DFT results

According to HSE06 ΔSCF, a Si atom (bonded to 4 O at 1.58 to 1.72 Å; 2.9 Å from the defect's centre; 1.3 Å into the amorphous SiO2 from the interface) at an O vacancy (charge +2; 2.9 Å into the amorphous SiO2 from the interface) in a stack of amorphous SiO2 on amorphous InGaZnO4 (model 2) (remark: atoms' shifts narrowly missed their lab check; one small model of the interface; includes a wider rearrangement of the stack; atoms move off their sites; the frozen core made Si's shifts 12% too large in test molecules; not converged with the cell's size) has a core-level shift (CLS) of Si 2p from its mean binding energy inside the pristine (defect-free) amorphous SiO2 of 1.29 eV.

According to r²SCAN ΔSCF on HSE06 geometries, a Si atom (bonded to 3 O at 1.61 to 1.63 Å and 1 Si at 2.36 Å; 1.2 Å from the defect's centre; 4.2 Å into the amorphous SiO2 from the interface at the C face (000-1) of 4H-SiC) at an O vacancy (charge 0; 3.4 Å into the amorphous SiO2 from the interface at the C face (000-1) of 4H-SiC) in a stack of nitrided SiO2 on the polar faces of 4H-SiC (remark: atoms' shifts narrowly missed their lab check; one small model of the interface; the frozen core made Si's shifts 12% too large in test molecules) has a change in the same atom's Si 2p binding energy on introducing the defect of -0.55 eV.

According to HSE06 ΔSCF, a Si atom (bonded to 1 O at 1.72 Å, 1 H at 1.73 Å and 3 Si at 2.32 to 2.36 Å; bonded to the added H; 1.2 Å into the Si from the interface) at interstitial H (charge -1; 2.6 Å into the Si from the interface) in a stack of SiO2 layer on the (110) surface of silicon (remark: atoms' shifts narrowly missed their lab check; one small model of the interface; the frozen core made Si's shifts 12% too large in test molecules) has a change in the same atom's Si 2p binding energy on introducing the defect of -1.09 eV.

According to r²SCAN ΔSCF on HSE06 geometries, a Si atom (bonded to 4 Si at 2.35 to 2.42 Å; 2.3 Å from the defect's centre; 7.8 Å into the Si from the other interface) at a Si vacancy (charge -1; spin moment 1 μB; 9.3 Å into the Si from the interface) in a stack of Si3N4 layer on the (001) surface of silicon (remark: atoms' shifts narrowly missed their lab check; one small model of the interface; the mean of any spin-split line; the frozen core made Si's shifts 12% too large in test molecules) has a Si 2p core-level shift relative to the mean binding energy inside defect-free Si of -0.34 eV.

According to PBEsol ΔSCF on r²SCAN geometries, N on B's site next to Si on B's site in h-BN (P63/mmc) (at the measured lattice, charge +1, atom: Si with 4 N at 1.66 to 1.94 Å, part of the defect) (remark: such values missed their lab check; the frozen core may make Si's shifts 10 to 20% too large) has a Si 2p XPS chemical shift vs. Si on the B site (q = +1) of 0.09 eV.

At the r²SCAN ΔSCF on HSE06 geometries level, a Si atom (bonded to 4 O at 1.59 to 1.67 Å; 4.8 Å from the defect's centre; 1.3 Å into the amorphous SiO2 from the interface) at interstitial H (charge +1; 2.3 Å into the amorphous SiO2 from the interface) in a stack of amorphous SiO2 with an amorphous Al2O3 overlayer (remark: atoms' shifts narrowly missed their lab check; one small model of the interface; includes a wider rearrangement of the stack; the frozen core made Si's shifts 12% too large in test molecules) shows a core-level shift (CLS) of Si 2p from its mean binding energy inside the pristine (defect-free) amorphous SiO2 of 0.54 eV.

According to r²SCAN ΔSCF on HSE06 geometries, a Si atom (bonded to 1 H at 1.68 Å, 3 Si at 2.33 to 2.34 Å and 1 Ge at 2.57 Å; bonded to the added H; 7.8 Å into the Si0.75Ge0.25 from the other interface) at interstitial H (charge -1; 7.8 Å into the Si0.75Ge0.25 from the interface) in a stack of Si0.75Ge0.25 grown pseudomorphically on Si(001) (remark: atoms' shifts narrowly missed their lab check; one small model of the interface; the frozen core made Si's shifts 12% too large in test molecules) has a change in the same atom's Si 2p binding energy on introducing the defect of -0.41 eV.

According to PBEsol ΔSCF on r²SCAN geometries, Tc_Si in 4H-SiC (4H polytype, charge -1, on the Si site with 4 C at 1.89 to 1.90 Å, atom: Si with 4 C at 1.83 to 1.90 Å, 3.1 Å from the defect) (remark: such values missed their lab check; the frozen core may make Si's shifts 10 to 20% too large) has a Si 2p core-level shift relative to the same site in the perfect crystal of -0.58 eV and a Si 2p binding energy minus its site-averaged value in the defect-free lattice of -0.60 eV.

According to HSE06 ΔSCF, a Si atom (bonded to 4 N at 1.72 to 1.94 Å; 0.0 Å from the defect's centre; 0.6 Å into the amorphous Si3N4 from the interface at the N face (000-1) of GaN) at a Si dangling bond (backed by three N) (charge +1; 0.6 Å into the amorphous Si3N4 from the interface at the N face (000-1) of GaN) in a stack of Si3N4 on the polar faces of GaN (remark: atoms' shifts narrowly missed their lab check; one small model of the interface; the frozen core made Si's shifts 12% too large in test molecules) has a change in the same atom's Si 2p binding energy on introducing the defect of 1.01 eV.

At the r²SCAN ΔSCF on HSE06 geometries level, a Si atom (bonded to 1 H at 1.51 Å, 1 O at 1.72 Å and 3 Si at 2.36 to 2.45 Å; bonded to the added H; 0.4 Å into the Si0.75Ge0.25 from the interface) at interstitial H (charge -1; 0.1 Å into the Si0.75Ge0.25 from the interface) in a stack of SiO2 on (110)-oriented Si0.75Ge0.25 strained to match the silicon lattice (remark: atoms' shifts narrowly missed their lab check; one small model of the interface; the frozen core made Si's shifts 12% too large in test molecules) shows a ΔEB(Si 2p) with respect to the mean EB inside the Si0.75Ge0.25 without the defect of -0.04 eV.

According to r²SCAN ΔSCF, a Si atom (bonded to 3 O at 1.65 to 1.67 Å and 1 N at 1.65 Å; bonded to the added N; 5.4 Å into the amorphous SiO2 from the electrode's outer plane) at N on O's site (4.4 Å into the amorphous SiO2 from the electrode's outer plane) in a stack of amorphous SiO2 capacitor with Ru(0001) electrodes and 1.1 excess O atoms per nm² (remark: atoms' shifts narrowly missed their lab check; one small model of the interface; the shift's zero is unsure by a few tenths of an eV; the frozen core made Si's shifts 12% too large in test molecules) has a Si 2p CLS vs. the mean BE 3–5.5 Å from the metal in defect-free a-SiO2 of -2.49 eV.

At the r²SCAN ΔSCF on HSE06+D3(BJ) geometries level, a Si atom (bonded to 3 O at 1.65 to 1.66 Å and 1 Si at 2.42 Å; 1.4 Å from the defect's centre; 3.3 Å into the amorphous SiO2 from the interface) at an O vacancy (charge 0; 2.7 Å into the amorphous SiO2 from the interface) in a stack of amorphous SiO2 on monolayer MoS2 (remark: atoms' shifts narrowly missed their lab check; one small model of the interface; the frozen core made Si's shifts 12% too large in test molecules) shows a core-level shift (CLS) of Si 2p from its mean binding energy inside the pristine (defect-free) amorphous SiO2 of -0.76 eV.